With MS-B86bl, we obtain for Cr$_4$VTe$_8$ (space group No. 164) a density of states within about 0.4 eV of the Fermi level of 0.421 states/eV per atom, a spin polarisation near the Fermi level of 60.66 % and a largest spin moment on one atom of 3.315 μB. With r2SCAN+SOC, we obtain for the neutral Zn vacancy (site 1 of 3) in Zr$_2$Zn$_3$Ga$_3$ (space group No. 47) (32 atoms/cell) a density of states within about 0.4 eV of the Fermi level of 0.301 states/eV per atom. With r2SCAN, we obtain for AgInGa2 (space group P4/mmm) a density of states within about 0.4 eV of the Fermi level of 0.349 states/eV per atom. With r2SCAN+D3(BJ)-ATM, we obtain for Sr$_4$Hf$_3$TiO$_{11}$ (space group No. 6) a density of states within about 0.4 eV of the Fermi level of 0.153 states/eV per atom. Calculations on V substituting for Cr in NbCrPt6 (space group P4/mmm) (1 in 4) with r2SCAN yield a density of states within about 0.4 eV of the Fermi level of 0.665 states/eV per atom, a spin polarisation near the Fermi level of 47.34 %, a net spin moment of the cell of 13.17 μB and a largest spin moment on one atom of 3.625 μB. With optB86b-vdW, we obtain for ordered LaTa$_2$Si$_{1.5}$Ge$_{0.5}$C (space group No. 107) a density of states within about 0.4 eV of the Fermi level of 0.537 states/eV per atom. With rev-vdW-DF2, we obtain for vanadium replacing Mo in ordered W$_{0.8}$Mo$_{0.2}$ (space group No. 87) (1 of 5 replaced) a density of states within about 0.4 eV of the Fermi level of 0.504 states/eV per atom. With rVV10, we obtain for Ge$_2$BiInTe$_5$ (space group No. 156) a density of states within about 0.4 eV of the Fermi level of 0.334 states/eV per atom. Calculations on YSc3Sb4 (space group Cmmm) with r2SCAN+rVV10 yield a density of states within about 0.4 eV of the Fermi level of 0.146 states/eV per atom. Calculations on Sn substituting for Si in Ca2Pt6Si3 (space group P31m) (1 in 9) with HSE12 yield a density of states within about 0.4 eV of the Fermi level of 0.276 states/eV per atom. Calculations on the neutral Se vacancy in Ni$_3$Bi$_2$Se$_2$ (space group No. 199) (28 atoms/cell) with LDA yield a density of states within about 0.4 eV of the Fermi level of 0.453 states/eV per atom. Calculations on As replacing Sb in ZrPd$_2$Sb (space group No. 194) (1 of 8 replaced) with HSE12s yield a density of states within about 0.4 eV of the Fermi level of 0.437 states/eV per atom. With AM05, we obtain for O replacing B in hexagonal TaB$_2$ (1 of 16 replaced) a density of states within about 0.4 eV of the Fermi level of 0.267 states/eV per atom. With PBEsol, we obtain for Ca$_8$Ir$_8$SO$_{27}$ (space group No. 5) a density of states within about 0.4 eV of the Fermi level of 0.651 states/eV per atom. With PBEsol+U, we obtain for USi$_3$ (space group No. 221) a density of states within about 0.4 eV of the Fermi level of 0.822 states/eV per atom. Calculations on Sn substituting for Si in BaCuAlSi2 (space group I-4m2) (1 in 10) with LDA yield a density of states within about 0.4 eV of the Fermi level of 0.285 states/eV per atom. Calculations on Te replacing S (next to 3 Nb) in a sheet of NiNb$_2$S$_4$Se$_2$ (1 of 12 replaced) with r2SCAN yield a density of states within about 0.4 eV of the Fermi level of 0.189 states/eV per atom. With PBEsol, we obtain for Lu substituting for Sc in BaSc2Ni9 (space group R-3m) (12.5% Lu) a density of states within about 0.4 eV of the Fermi level of 1.065 states/eV per atom, a spin polarisation near the Fermi level of -9.73 % and a largest spin moment on one atom of 0.119 μB. Calculations on MgGa$_3$ (space group No. 221) with r2SCAN (remark: doubtful) yield a density of states within about 0.4 eV of the Fermi level of 0.384 states/eV per atom. Calculations on Zr replacing Ca in Ca$_2$RuZn$_3$ (space group No. 166) (1 of 8 replaced) with optB86b-vdW yield a density of states within about 0.4 eV of the Fermi level of 0.550 states/eV per atom. With PBEsol, we obtain for CoGa2Al6 (space group P31m) a density of states within about 0.4 eV of the Fermi level of 0.287 states/eV per atom. With rMGGAC, we obtain for Au replacing Co (next to 4 Co, 4 Pd and 4 Pt) in Co$_5$Pt$_3$Pd$_2$ (space group No. 123) (dopant: Au, 20%) (remark: doubtful) a density of states within about 0.4 eV of the Fermi level of 0.823 states/eV per atom, a spin polarisation near the Fermi level of -23.90 %, a net spin moment of the cell of 5.062 μB and a largest spin moment on one atom of 2.271 μB. Calculations on BaAu$_2$GaGe (space group No. 119) with HSE06 yield a density of states within about 0.4 eV of the Fermi level of 0.398 states/eV per atom, a shear modulus (Hill average) of 26.34 GPa, a Young's modulus (Hill average) of 69.49 GPa, an elastic constant C11 of 117.0 GPa, an elastic constant C12 of 29.79 GPa and an elastic constant C13 of 50.25 GPa. With HSE06, we obtain for Zr$_3$CoSi$_2$ (space group No. 62) a density of states within about 0.4 eV of the Fermi level of 0.469 states/eV per atom. With HSE06, we obtain for neutral antisite Pt on the Rh sublattice in YScRhPt (space group No. 99) (32 atoms/cell) a density of states within about 0.4 eV of the Fermi level of 0.453 states/eV per atom. Calculations on Mn replacing Ta (site 2 of 3) in Ta$_5$Rh (space group No. 123) (1 of 20 replaced) with HSE06 yield a density of states within about 0.4 eV of the Fermi level of 0.674 states/eV per atom, a spin polarisation near the Fermi level of 5.44 %, a net spin moment of the cell of 4.255 μB and a largest spin moment on one atom of 4.252 μB. Calculations on neutral antisite Rh on the Ni sublattice in Rh$_2$NiGa$_3$ (space group No. 123) (24 atoms/cell) with HSE06 yield a density of states within about 0.4 eV of the Fermi level of 0.289 states/eV per atom. Calculations on Ca$_5$LaAg$_4$Ga$_2$ (space group No. 107) (distant dopant pair) with PBEsol yield a density of states within about 0.4 eV of the Fermi level of 0.661 states/eV per atom. Calculations on Zr3Nb2MoN6 (space group P3m1) with r2SCAN yield a density of states within about 0.4 eV of the Fermi level of 0.386 states/eV per atom. Calculations on Y$_2$Sc$_4$AsS$_5$ (space group No. 1) with r2SCAN yield a density of states within about 0.4 eV of the Fermi level of 0.475 states/eV per atom, a shear modulus (Hill average) of 56.07 GPa, a Young's modulus (Hill average) of 141.3 GPa, an energy of mixing from Sc6AsS5 and Y6AsS5 in the C2/m structure of 21.18 meV/atom, a Poisson's ratio (Hill average) of 0.260 and a longitudinal speed of sound in a polycrystal of 6.397 km/s. With r2SCAN, we obtain for VPd$_2$Au$_2$ (space group No. 139) a density of states within about 0.4 eV of the Fermi level of 0.754 states/eV per atom. Calculations on Pd replacing Co in TaCoAl$_5$ (space group No. 123) (1 of 4 replaced) with SG4 yield a density of states within about 0.4 eV of the Fermi level of 0.496 states/eV per atom.